Simulation summary

When BeCd2MgS2Se2 (Pm) is calculated with WC, the orientationally averaged effective hole mass (harmonic average) is 0.408 mₑ.